Computed values

formula  space group  functional  energy separation between the two highest valence bands [eV]
Ca2NbO4  Pbam  r2SCAN  0.00